compound  symmetry  case  theory  remark  substitution energy [eV]
La3Co2Sn7  P2/m  Pt substituting for Co, 1 in 4  optPBE-vdW  -  -1.03
tetragonal TiZnIn2  No. 123  Au_Zn, 1 out of 8  LDA  doubtful: it includes the strain energy of another functional's geometry  -0.57
CuInTe2  I-42d  Al substituting for In, 1 in 8  HSE06  -  -0.28
triclinic ZnIn3AsTe4  No. 1  Cu_Zn, 1 out of 4  WC  doubtful: it includes the strain energy of another functional's geometry  1.10
tetragonal MgNiSi  No. 129  Au_Ni, 1 out of 8  LDA  doubtful: it includes the strain energy of another functional's geometry  1.02
wurtz-stannite Ag2CdSiS4  -  W_Cd, 1 out of 4  MACE-MPA-0+D3(BJ) (machine-learned potential)  -  3.02
hexagonal WRh3  No. 194  Fe_W, 1 out of 6  HSE06  doubtful  0.14
trigonal TaSn2  No. 153  Pb_Sn, 1 out of 18  PBEsol  -  0.88
rhombohedral Ba2Au6ZnGa  No. 166  Si_Ga, 1 out of 4  HSE06  doubtful: it includes the strain energy of another functional's geometry  0.15
monoclinic YNbO4  -  vanadium-for-Nb substitution, 1 out of 4  r2SCAN+rVV10  doubtful: it includes the strain energy of another functional's geometry  1.51
rhombohedral Hf3Zr4N7  No. 146  Cl_N (site 2 of 3), 1 out of 14  r²SCAN  doubtful  4.34
trigonal TiMoS3Te  No. 156  Bi_Mo (next to 6 S), 1 out of 6  LDA  doubtful: it includes the strain energy of another functional's geometry  4.11
stannite Cu2ZnSiTe4  I-42m  Sb substituting for Cu, 1 in 8  r²SCAN  -  3.35
trigonal NbMo3SSe7  No. 156  Cl_S, 1 out of 4  PET-OMAD-S (machine-learned potential)  doubtful: it includes the strain energy of another functional's geometry  0.68
tetradymite-type Sb2SeTe2  -  S_Se, 1 out of 13  MACE-MPA-0+D3(BJ) (machine-learned potential)  -  -0.01
tetragonal MgY2Al  No. 123  Sn_Al, 1 out of 8  PET-OMAD-S (machine-learned potential)  -  -0.89
θ-MnN  No. 139  Co_Mn, 1 out of 16  BEEF-vdW  doubtful: it includes the strain energy of another functional's geometry  1.34
tetragonal Cs2OsCl5Br  No. 107  S_Br, 1 out of 4  r2SCAN-L  doubtful: it includes the strain energy of another functional's geometry  0.85
triclinic ordered W0.75Mo0.25S0.75Te1.25  No. 1  Cl_S (site 3 of 3), 1 out of 6  GAM  doubtful: it includes the strain energy of another functional's geometry  1.02
stannite Cu2ZnGeS4  I-42m  Ag substituting for Ge, 1 in 4  PBEsol  -  1.95
monoclinic ordered Cd0.6Hg0.4S0.6Se0.4  No. 5  Tl_Hg, 1 out of 6  PBEsol  -  0.44
triclinic ordered Mg0.5Cd0.5S0.25Te0.75  No. 1  As_Te (next to 3 Cd and 1 Mg), 1 out of 12  MACE-MPA-0+D3(BJ) (machine-learned potential)  -  0.91
X1-Lu2SiO5  -  Ga_Si, 1 out of 4  HSE06  -  5.84
γ-Na2MoO4  -  Cr_Mo, 1 out of 4  HSE06  -  1.91
triclinic TlCr5Se8  No. 2  vanadium-for-Cr substitution (site 1 of 3), 1 out of 10  PBEsol  -  -0.32
CaZn2TeO6  R3  F substituting for O (site 1 of 2), 1 in 24  r2SCAN+rVV10  doubtful: it includes the strain energy of another functional's geometry  -0.31
Zn2SiO4-V  No. 74  Ge_Si, 1 out of 4  HSE06  doubtful: it includes the strain energy of another functional's geometry  3.27
tetragonal Mg4Pt5Al  No. 123  Zn_Al, 1 out of 4  r²SCAN  -  0.93
Y2IrSi  C2  Ag substituting for Ir, 1 in 7  LDA  doubtful: it includes the strain energy of another functional's geometry  1.22
trigonal W3SnS7Se  No. 156  As_S (site 7 of 7), 1 out of 21  rVV10  -  1.90
tetragonal KTaN2  No. 122  O_N, 1 out of 16  BEEF-vdW  doubtful: it includes the strain energy of another functional's geometry  -1.35
C15 NbCr2  Fd-3m  Pd substituting for Cr, 1 in 16  OFR2  doubtful: it includes the strain energy of another functional's geometry  0.34